Within r²SCAN, tetragonal CaGe2PtRu (I-4m2) is found to have a mean Bader effective charge QB of Ca of 1.44 e, a mean Bader effective charge QB of Ru of -0.40 e, a mean Bader effective charge QB of Pt of -1.00 e and a mean Bader effective charge QB of Ge of -0.01 e.
Ca2Mg3Zn4 (Cmce) was studied in r²SCAN, where its mean Bader effective charge QB of Ca equals 1.31 e, its mean Bader effective charge QB of Mg equals 1.29 e and its mean Bader effective charge QB of Zn equals -1.62 e.
Within r²SCAN, cubic AlNb6Ta (Pm-3) is found to have a mean Bader effective charge QB of Ta of -0.45 e, a mean Bader effective charge QB of Nb of 0.14 e and a mean Bader effective charge QB of Al of -0.41 e.
Within r²SCAN, rhombohedral Ca4Pd2Rh (R-3m) is found to have a mean Bader effective charge QB of Ca of 1.28 e, a mean Bader effective charge QB of Rh of -1.53 e and a mean Bader effective charge QB of Pd of -1.80 e.